DFT results

Cs2RbBi [P63/mmc] was studied in r²SCAN+rVV10, where its shear modulus equals 5 GPa and its Young's modulus equals 13 GPa. Within r²SCAN+rVV10, LiGe3Te4 [Pm-3m] is found to have a net magnetic moment of 0.00 μB/atom. RbNiGa4As2 [R-3m] (spin-orbit: if heavy) was studied in DFT-r2SCAN, where its resistivity at 300 K of a square wire 8 nm wide in r2SCAN, with any correction for spin-orbit coupling equals 29.6 μΩ cm. Li13Mg3Pd5Ge5Te3 [R3m] (wavelength: 633, thickness: 10) was studied in DFT-PBEsol, where its contrast of the reflectance between polarisations at 633 nm equals 11 points and its redness a* less yellowness b* equals 24.